ZrGeS3Te [P3m1] | r²SCAN+rVV10 | volume 23.2 Å3/atom